DFT results

With HSE06 on r²SCAN geometries, we obtain for an O atom (bonded to 3 Ga; 2.48 Å from the defect) at an O vacancy (charge +2; the missing O was bonded to 3 Ga; nearest metals Ga at 2.3 Å, Ga at 2.4 Å, Ga at 2.7 Å, Ga at 3.0 Å and Ga at 3.3 Å) in amorphous Ga2O3 (a-Ga2O3) (remark: such values missed their lab check; a learned potential made the glass) a ¹⁷O quadrupole coupling C_Q (eQV_zz/h) of 5.66 MHz. With HSE06 on r²SCAN geometries, we obtain for an O atom (bonded to 2 Ga and 1 Zn; 3.05 Å from the defect) at an O vacancy holding one H (charge +1; as H on metal; the missing O was bonded to 2 In and 2 Zn; nearest metals Zn at 1.7 Å, In at 2.3 Å, Zn at 2.4 Å, In at 2.8 Å and Zn at 4.3 Å) in low-density a-InGaZnO4 (ρ = 5.24 g/cm³) (remark: such values missed their lab check; a learned potential made the glass; includes a lasting rearrangement of the glass) a ¹⁷O quadrupole coupling C_Q (eQV_zz/h) of 3.97 MHz. Calculations on an O atom (bonded to 4 In at 2.09 to 2.40 Å) in amorphous indium gallium zinc oxide with an atomic ratio of In:Ga:Zn = 3:1:2 (no defects, quench #6) with HSE06 on r²SCAN geometries (remark: such values missed their lab check; a learned potential made the glass) yield a ¹⁷O quadrupole coupling C_Q (eQV_zz/h) of 2.06 MHz. Calculations on an O atom (bonded to 1 In and 3 Zn; to 1 In and 2 Zn without the defect; 3.70 Å from the defect) at interstitial H (charge -1; as a hydroxyl; nearest metals Zn at 2.4 Å, Zn at 2.5 Å, In at 2.7 Å, Zn at 2.9 Å and Zn at 3.3 Å) in amorphous indium gallium zinc oxide with an atomic ratio of In:Ga:Zn = 5:1:6 with LAK on r²SCAN geometries (remark: such values missed their lab check; a learned potential made the glass; it may ionize in a larger cell; metals trap two of the electrons, and in HSE06 such forms are almost never as stable as charge +1) yield a ¹⁷O quadrupole coupling C_Q (eQV_zz/h) of 3.53 MHz. With r²SCAN, we obtain for an O atom (bonded to 1 In and 2 Ga; 2.55 Å from the defect) at an O vacancy holding one H (charge -1; as H on metal; the missing O was bonded to 3 In and 1 Ga; nearest metals Ga at 1.7 Å, In at 1.8 Å, In at 2.5 Å, Ga at 3.6 Å and Ga at 3.7 Å) in a-In-Ga-O (cation ratio In:Ga = 1:1) (remark: such values missed their lab check; a learned potential made the glass; metals trap two of the electrons, and in HSE06 such forms are almost never as stable as charge +1) a ¹⁷O quadrupole coupling C_Q (eQV_zz/h) of 4.52 MHz and an EFG asymmetry parameter η of 0.84. With HSE06 on r²SCAN geometries, we obtain for an O atom (bonded to 1 In, 2 Ga and 1 Zn at 1.91 to 2.62 Å) in amorphous indium gallium zinc oxide with an atomic ratio of In:Ga:Zn = 2:1:1 (no defects, quench #6) (remark: such values missed their lab check; a learned potential made the glass) a ¹⁷O quadrupole coupling C_Q (eQV_zz/h) of 2.94 MHz. With r²SCAN, we obtain for an O atom (of a hydroxyl; neighbours Ga at 1.92 Å (which has 5 O), In at 2.11 Å (6 O); H at 0.967 Å; 0.97 Å from the defect) at interstitial H (charge -1; as a hydroxyl; nearest metals Ga at 2.4 Å, In at 2.6 Å, In at 2.6 Å, Ga at 2.8 Å and In at 2.9 Å) in amorphous In-Ga oxide (In:Ga = 2:1) (remark: such values missed their lab check; a learned potential made the glass; metals trap two of the electrons, and in HSE06 such forms are almost never as stable as charge +1) a ¹⁷O quadrupole coupling C_Q (eQV_zz/h) of -6.82 MHz and an EFG asymmetry parameter η of 0.79. Calculations on an O atom (bonded to 3 In; 2.54 Å from the defect) at interstitial H (charge +1; as a hydroxyl; nearest metals In at 2.6 Å, In at 2.7 Å, In at 2.8 Å, Ga at 2.9 Å and In at 3.5 Å) in a-In-Ga-O (cation ratio In:Ga = 3:1) with r²SCAN (remark: such values missed their lab check; a learned potential made the glass) yield a ¹⁷O quadrupole coupling C_Q (eQV_zz/h) of 5.55 MHz and an EFG asymmetry parameter η of 0.16. With HSE06 on r²SCAN geometries, we obtain for an O atom (bonded to 2 Ga and 1 Zn at 1.86 to 1.99 Å) in a-Ga-Zn-O (cation ratio Ga:Zn = 5:1) (no defects, quench #2) (remark: such values missed their lab check; a learned potential made the glass) a ¹⁷O quadrupole coupling C_Q (eQV_zz/h) of 5.77 MHz. With HSE06 on r²SCAN geometries, we obtain for an O atom (bonded to 3 In and 1 Zn; to 2 In and 1 Zn without the defect; 2.63 Å from the defect) at interstitial H (charge -1; as H on metal; nearest metals Zn at 1.6 Å, Zn at 1.8 Å, In at 2.6 Å, In at 2.8 Å and Zn at 3.2 Å) in a-In-Zn-O (cation ratio In:Zn = 1:1) (remark: such values missed their lab check; a learned potential made the glass; usually not the lowest form at this charge; includes a lasting rearrangement of the glass) a ¹⁷O quadrupole coupling C_Q (eQV_zz/h) of -2.30 MHz. Calculations on an O atom (bonded to 3 In; 2.75 Å from the defect) at interstitial H (charge -1; as H on metal; nearest metals In at 1.7 Å, In at 2.0 Å, In at 3.0 Å, In at 3.1 Å and In at 3.1 Å) in amorphous In2O3 (a-In2O3) with r²SCAN (remark: such values missed their lab check; a learned potential made the glass; usually not the lowest form at this charge; includes a lasting rearrangement of the glass) yield a ¹⁷O quadrupole coupling C_Q (eQV_zz/h) of 5.10 MHz and an EFG asymmetry parameter η of 0.19. Calculations on an O atom (bonded to 1 In and 3 Ga; 3.67 Å from the defect) at interstitial H (charge +1; as a hydroxyl; nearest metals Ga at 2.4 Å, Ga at 2.6 Å, In at 2.7 Å, Ga at 2.9 Å and Ga at 3.6 Å) in a-In-Ga-O (cation ratio In:Ga = 1:5) with r²SCAN (remark: such values missed their lab check; a learned potential made the glass; the sign means little, as η is near 1) yield a ¹⁷O quadrupole coupling C_Q (eQV_zz/h) of -1.64 MHz and an EFG asymmetry parameter η of 0.98. With r²SCAN, we obtain for an O atom (bonded to 3 In and 1 Zn; 3.42 Å from the defect) at an O vacancy (charge +2; the missing O was bonded to 3 In; nearest metals In at 2.4 Å, In at 2.6 Å, In at 2.9 Å, In at 2.9 Å and Zn at 3.2 Å) in amorphous indium gallium zinc oxide with an atomic ratio of In:Ga:Zn = 10:1:1 (remark: such values missed their lab check; a learned potential made the glass) a ¹⁷O quadrupole coupling C_Q (eQV_zz/h) of -2.28 MHz and an EFG asymmetry parameter η of 0.85. Calculations on an O atom (bonded to 1 In, 1 Ga and 1 Zn at 1.79 to 2.09 Å) in amorphous indium gallium zinc oxide with an atomic ratio of In:Ga:Zn = 1:1:4 (no defects, quench #4) with LAK on r²SCAN geometries (remark: such values missed their lab check; a learned potential made the glass) yield a ¹⁷O quadrupole coupling C_Q (eQV_zz/h) of 4.01 MHz. With HSE06 on r²SCAN geometries, we obtain for an O atom (bonded to 2 In and 1 Ga; 2.89 Å from the defect) at an O vacancy holding one H (charge +1; as H on metal; the missing O was bonded to 1 In, 1 Ga and 1 Zn; nearest metals Ga at 1.7 Å, Zn at 1.9 Å, In at 2.9 Å, Zn at 3.5 Å and Ga at 3.5 Å) in amorphous indium gallium zinc oxide with an atomic ratio of In:Ga:Zn = 1:2:1 (remark: such values missed their lab check; a learned potential made the glass; includes a lasting rearrangement of the glass) a ¹⁷O quadrupole coupling C_Q (eQV_zz/h) of 4.89 MHz. Calculations on an O atom (bonded to 3 Zn; 3.22 Å from the defect) at an O vacancy (charge 0; the missing O was bonded to 1 In, 1 Ga and 2 Zn; nearest metals Zn at 1.7 Å, In at 1.7 Å, Ga at 2.0 Å, Zn at 2.4 Å and Zn at 3.5 Å) in amorphous indium gallium zinc oxide with an atomic ratio of In:Ga:Zn = 2:1:3 with HSE06 on r²SCAN geometries (remark: such values missed their lab check; a learned potential made the glass; it may ionize in a larger cell; includes a lasting rearrangement of the glass) yield a ¹⁷O quadrupole coupling C_Q (eQV_zz/h) of 3.14 MHz. With LAK on r²SCAN geometries, we obtain for an O atom (neighbours Ga at 1.89 Å (which has 5 O), In at 2.11 Å (4 O), In at 2.42 Å (6 O), In at 2.61 Å (6 O); 2.82 Å from the defect) at an O vacancy holding one H (charge -1; as H on metal; the missing O was bonded to 2 In, 1 Ga and 1 Zn; nearest metals In at 1.8 Å, In at 1.9 Å, In at 2.7 Å, In at 3.3 Å and Ga at 3.6 Å) in amorphous In-Ga-Zn oxide (In:Ga:Zn = 5:1:3) (remark: such values missed their lab check; a learned potential made the glass; it may ionize in a larger cell; metals trap two of the electrons, and in HSE06 such forms are almost never as stable as charge +1) a ¹⁷O quadrupole coupling C_Q (eQV_zz/h) of -2.41 MHz and an EFG asymmetry parameter η of 0.69. With HSE06 on r²SCAN geometries, we obtain for an O atom (neighbours Zn at 1.97 Å (which has 4 O), In at 2.16 Å (7 O), In at 2.18 Å (5 O), In at 2.21 Å (5 O); 2.51 Å from the defect) at interstitial H (charge -1; as H on metal; nearest metals In at 1.9 Å, In at 1.9 Å, In at 3.0 Å, In at 3.1 Å and In at 3.4 Å) in amorphous In-Zn oxide (In:Zn = 2:1) (remark: such values missed their lab check; a learned potential made the glass; the structure isn't a minimum in HSE06; usually not the lowest form at this charge) a ¹⁷O quadrupole coupling C_Q (eQV_zz/h) of 1.44 MHz and an EFG asymmetry parameter η of 0.31. With r²SCAN, we obtain for an O atom (neighbours Ga at 1.84 Å (which has 5 O), Zn at 1.97 Å (5 O), In at 2.17 Å (6 O), In at 2.20 Å (4 O); 3.68 Å from the defect) at an O vacancy holding one H (charge -1; as H on metal; the missing O was bonded to 3 In; nearest metals In at 1.8 Å, In at 1.9 Å, In at 2.1 Å, Ga at 3.5 Å and In at 3.7 Å) in amorphous indium gallium zinc oxide with an atomic ratio of In:Ga:Zn = 3:1:1 (remark: such values missed their lab check; a learned potential made the glass; it may ionize in a larger cell; metals trap two of the electrons, and in HSE06 such forms are almost never as stable as charge +1) a ¹⁷O quadrupole coupling C_Q (eQV_zz/h) of -1.90 MHz and an EFG asymmetry parameter η of 0.70. Calculations on an O atom (bonded to 1 In and 3 Zn at 1.92 to 2.14 Å) in a-In-Zn-O (cation ratio In:Zn = 1:3) (no defects, quench #2) with LAK on r²SCAN geometries (remark: such values missed their lab check; a learned potential made the glass) yield a ¹⁷O quadrupole coupling C_Q (eQV_zz/h) of -2.24 MHz. With HSE06 on r²SCAN geometries, we obtain for an O atom (bonded to 3 In and 1 Ga; 3.62 Å from the defect) at interstitial H (charge +1; as a hydroxyl; nearest metals In at 2.7 Å, Ga at 2.7 Å, In at 2.7 Å, In at 2.8 Å and In at 2.9 Å) in amorphous In-Ga-Zn oxide (In:Ga:Zn = 4:1:1) (remark: such values missed their lab check; a learned potential made the glass) a ¹⁷O quadrupole coupling C_Q (eQV_zz/h) of -1.97 MHz. With HSE06 on r²SCAN geometries, we obtain for an O atom (bonded to 1 In, 2 Ga and 1 Zn at 1.84 to 2.25 Å) in amorphous indium gallium zinc oxide with an atomic ratio of In:Ga:Zn = 2:3:1 (no defects, quench #2) (remark: such values missed their lab check; a learned potential made the glass) a ¹⁷O quadrupole coupling C_Q (eQV_zz/h) of 3.08 MHz. Calculations on an O atom (neighbours Ga at 1.83 Å (which has 4 O), Ga at 1.91 Å (3 O), Zn at 1.95 Å (4 O); 2.62 Å from the defect) at interstitial H (charge -1; as H on metal; nearest metals Ga at 1.6 Å, Zn at 2.4 Å, Ga at 3.0 Å, Ga at 3.2 Å and Zn at 3.3 Å) in a-Ga-Zn-O (cation ratio Ga:Zn = 1:1) with HSE06 on r²SCAN geometries (remark: such values missed their lab check; a learned potential made the glass; usually not the lowest form at this charge) yield a ¹⁷O quadrupole coupling C_Q (eQV_zz/h) of -4.64 MHz and an EFG asymmetry parameter η of 0.86. With r²SCAN, we obtain for an O atom (bonded to 2 In and 2 Zn; 2.80 Å from the defect) at an O vacancy (charge 0; the missing O was bonded to 1 In, 1 Ga and 1 Zn; nearest metals In at 1.4 Å, Zn at 1.9 Å, Zn at 2.7 Å, Ga at 3.1 Å and In at 3.4 Å) in amorphous In-Ga-Zn oxide (In:Ga:Zn = 4:2:3) (remark: such values missed their lab check; a learned potential made the glass) a ¹⁷O quadrupole coupling C_Q (eQV_zz/h) of 2.38 MHz and an EFG asymmetry parameter η of 0.62. Calculations on an O atom (bonded to 1 Ga and 2 Zn; to 1 In, 1 Ga and 2 Zn without the defect; 2.58 Å from the defect) at interstitial H (charge -1; as H on metal; nearest metals Ga at 1.6 Å, Zn at 1.9 Å, Ga at 2.5 Å, Zn at 3.2 Å and Zn at 3.5 Å) in amorphous indium gallium zinc oxide with an atomic ratio of In:Ga:Zn = 1:3:6 with LAK on r²SCAN geometries (remark: such values missed their lab check; a learned potential made the glass; usually not the lowest form at this charge) yield a ¹⁷O quadrupole coupling C_Q (eQV_zz/h) of 3.37 MHz. Calculations on an O atom (bonded to 2 Ga and 1 Zn; 3.69 Å from the defect) at an O vacancy holding two H (charge 0; as two H on metals; the missing O was bonded to 1 Ga and 3 Zn; nearest metals Ga at 1.8 Å, Zn at 2.0 Å, Zn at 2.2 Å, Zn at 2.2 Å and Ga at 3.0 Å) in amorphous indium gallium zinc oxide with an atomic ratio of In:Ga:Zn = 1:3:2 with r²SCAN (remark: such values missed their lab check; a learned potential made the glass) yield a ¹⁷O quadrupole coupling C_Q (eQV_zz/h) of 4.71 MHz and an EFG asymmetry parameter η of 0.73. With HSE06 on r²SCAN geometries, we obtain for an O atom (bonded to 3 In and 1 Zn; 3.06 Å from the defect) at an O vacancy (charge +2; the missing O was bonded to 4 In; nearest metals In at 2.1 Å, In at 2.2 Å, In at 2.3 Å, In at 2.3 Å and In at 3.4 Å) in a-In-Zn-O (cation ratio In:Zn = 5:1) (remark: such values missed their lab check; a learned potential made the glass; includes a lasting rearrangement of the glass; the sign means little, as η is near 1) a ¹⁷O quadrupole coupling C_Q (eQV_zz/h) of -2.71 MHz. Calculations on an O atom (bonded to 2 Ga and 1 Zn at 1.81 to 2.05 Å) in a-Ga-Zn-O (cation ratio Ga:Zn = 1:2) (no defects, quench #1) with r²SCAN (remark: such values missed their lab check; a learned potential made the glass) yield a ¹⁷O quadrupole coupling C_Q (eQV_zz/h) of 3.71 MHz and an EFG asymmetry parameter η of 0.53. With LAK on r²SCAN geometries, we obtain for an O atom (bonded to 2 In, 1 Ga and 1 Zn; 3.61 Å from the defect) at interstitial H (charge -1; as a hydroxyl; nearest metals Ga at 2.4 Å, In at 2.6 Å, In at 2.6 Å, In at 2.6 Å and In at 2.9 Å) in amorphous indium gallium zinc oxide with an atomic ratio of In:Ga:Zn = 2:2:1 (remark: such values missed their lab check; a learned potential made the glass; it may ionize in a larger cell; metals trap two of the electrons, and in HSE06 such forms are almost never as stable as charge +1) a ¹⁷O quadrupole coupling C_Q (eQV_zz/h) of -2.21 MHz.